Computed values

PBEsol run on PbTiO3 crystallized in a perovskite lattice, epitaxial (001) film, -3% in-plane biaxial strain, P4mm symmetry (remark: not checked against measurements; functionals give different forms of the perovskite cell) finished: wavenumber of the lowest-lying optic mode at the Brillouin-zone centre (20-atom cell, no LO–TO splitting) = 51 1/cm, Gamma-point frequency of the top optical branch (20-atom cell, nonanalytic term omitted) = 829 1/cm
PBEsol run on rutile TiO2, (001) film clamped to the lattice of RhO2, space group P42/mnm (remark: not checked against measurements) finished: wavenumber of the lowest-lying optic mode at the Brillouin-zone centre (24-atom cell, no LO–TO splitting) = 48 1/cm, Gamma-point frequency of the top optical branch (24-atom cell, nonanalytic term omitted) = 845 1/cm